DFT results

Crystal, Case, Method, Remark, Site-to-site standard deviation of the vertical transition level (0 → +1) relative to the valence band maximum [eV]
a-Si40N40O20 (at.%), Ir(Si), DFT-HSE06, this method missed its lab check in oxides; a learned potential made the glass; often inside a band, 0.39